Computed values

Ca5Ga2Al [Fmmm], neutral He interstitial, 32-atom cell; DFT-LDA; DOS within ~0.4 eV of E$_F$ 0.840 states/eV per atom
Co$_2$Pt$_2$Cu(1 1 0) surface [Imm2, orthorhombic], 8.5 Å film; DFT (r2SCAN); DOS within ~0.2 eV of E$_F$ 0.641 states/eV per atom; spin polarization near the Fermi level -46.92 %; largest local spin magnetic moment μ$_{spin}$ 2.189 μB
Mg$_3$HgZn$_2$Te$_6$ [P3m1, trigonal], neutral vacant Zn site (VZn) (site 2 of 2), 36-atom cell, from the pure elements; PET-OMat-S (machine-learned potential); energy of formation 2.34 eV
In$_2$GaAl$_2$As$_5$(1 0 0) surface [C2, monoclinic], 13.9 Å film; DFT (PBEsol); surface formation energy 0.90 J/m²
In$_2$AlAs$_3$(1 1 0) surface [Cmc2$_1$, orthorhombic], 4.1 Å film; DFT (r2SCAN); calculated bandgap energy 2.36 eV
HfTa2Nb3N6 [P-6m2], S substituting for N (next to 6 Nb), 1 in 24; HISS; DOS within ~0.4 eV of E$_F$ 0.152 states/eV per atom
ZnInGa, (001) film, about 12 Å thick (on the ordered crystal's own axes), with Cd for the outermost Ga; DFT (PBEsol); work function Φ 3.88 eV
CoPtNi3Cu2Al7 [Amm2]; DFT-LDA (remark: doubtful: the smearing may have much effect on the result); largest local spin magnetic moment μ$_{spin}$ 0.000 μB
CrPdAgAu [Pmmm]; DFT (PBEsol); V/N 15.6 Å³ per atom
HfTaAu [P4/nmm], (100) surface, 5.1 Å film; PET-OMAD-S (machine-learned potential); surface formation energy 2.19 J/m²
Ti$_5$Ga$_2$Sn [Fmmm, orthorhombic], substitutional In impurity at the Sn site (InSn), 1 in 4; AM05; DOS within ~0.4 eV of E$_F$ 1.288 states/eV per atom
MgNiN(1 1 0) surface [P4/mmm, tetragonal], 8.8 Å film; hybrid DFT (HSE06); net spin moment 0.33 μB per atom
Sn$_3$GeO$_8$(0 0 1) surface [Immm, orthorhombic], 10.0 Å film; DFT-LDA; IP 7.38 eV
Mg$_2$Cd$_3$S$_2$Se$_3$(0 1 0) surface [Cm, monoclinic], 8.4 Å film; HISS (remark: doubtful: it includes the strain energy of another functional's geometry); surface formation energy 0.45 J/m²
Sc$_3$Pt$_2$Ga$_3$(10-10) surface [P-62m, hexagonal], 12.2 Å film; r2SCAN+SOC; surface formation energy 1.68 J/m²
L12 PtNi3 [Pm-3m], Nb substituting for Pt, 1 in 8; PBEsol+DMFT; max. long-lived d moment (PM state) 0.296 μB; highest instantaneous on-site magnetic moment of the d electrons 1.743 μB